First-principles data

When an Ag_In center in ordered In0.25Al0.75P (P-43m) (alloy with ordered site occupancies) is calculated with hybrid DFT (HSE06), the spectral width of the emission at T = 300 K (e⁻ capture, initial q = -1) is 0.26 eV.